Computed values

We ran GGA-PBE on Sc10InGaN12 in C2/m and found that its mean interatomic distance between indium and its 6 nearest neighbouring atoms is 2.313 angstrom and its mean interatomic distance between gallium and its 6 nearest neighbouring atoms is 2.241 angstrom.

We ran LDA on AlInGa2Zn2O8 in Pm and found that its mean interatomic distance between indium and its 6 nearest neighbouring atoms is 2.186 angstrom and its mean interatomic distance between aluminum and its 6 nearest neighbouring atoms is 1.985 angstrom.

When ordered Sc0.5In0.25Ga0.125Al0.125N in Cm is calculated with GGA-PBEsol, the mean interatomic distance between indium and its 6 nearest neighbouring atoms is 2.287 angstrom and the mean interatomic distance between gallium and its 6 nearest neighbouring atoms is 2.170 angstrom.

We ran GGA-PBEsol on ordered ZnIn0.5Ga0.5AlO4 in C2/m and found that its mean interatomic distance between indium and its 6 nearest neighbouring atoms is 2.129 angstrom and its mean interatomic distance between gallium and its 6 nearest neighbouring atoms is 2.003 angstrom.

When YInSc4Al4N10 in P-1 is calculated with GGA-PBE, the mean interatomic distance between indium and its 6 nearest neighbouring atoms is 2.308 angstrom.

When Sc2InN3 in C2/m is calculated with GGA-PBEsol, the mean interatomic distance between indium and its 6 nearest neighbouring atoms is 2.284 angstrom.